We ran SevenNet-l3i5 (machine-learned potential) on a neutral As vacancy in GaAlNAs in P3m1 (vs. pure elements, 36 atoms/cell) and found that its formation enthalpy is -0.35 eV.
We ran DFT-PBE on the (11-20) surface plane of WC-type WN (d_slab = 4.3 Å) and found that its density of electronic states g(E) within roughly 0.2 eV on either side of the Fermi level is 0.656 states/eV per atom.
When the (11-20) surface plane of InGa2As2Sb in P3m1 (d_slab = 4.3 Å) is calculated with DFT-r2SCAN, the valence band maximum below the vacuum level is 5.34 eV.
We ran SCAN on the (010) surface plane of Ga2AlPAs2 in Imm2 (d_slab = 8.0 Å) (remark: doubtful: it includes the strain energy of another functional's geometry) and found that its E_surf is 0.81 J m-2.